Li2SrSnS4 (space group I-42m) / r²SCAN / average vibrational frequency of the lithium atoms: 299 cm^-1 / average vibrational frequency of the strontium atoms: 97 cm^-1 / average vibrational frequency of the tin atoms: 152 cm^-1 / average vibrational frequency of the sulfur atoms: 220 cm^-1
TaTiC2 (space group P4/mmm, tetragonal) / r²SCAN / resistivity ρ at 300 K: 15.0 μΩ·cm